First-principles data

When the band of the C-C stretch of CH3 bonded to C (mixed with the C-C stretch of CH2 bonded to C and Si; one mode per cell) at the reacting site after the step O-H* + Si(nPr)Cl3 → O-Si(nPr)Cl2* + HCl on amorphous SiO₂ surface with 4.1 OH groups per nm² (in-plane cell area of 1.5 nm²) is calculated with r2SCAN+rVV10 (remark: not checked against measurements; one small patch, and a learned potential made the glass; the product may have lower forms), the out-of-plane IR intensity per cell is 0.0 km/mol.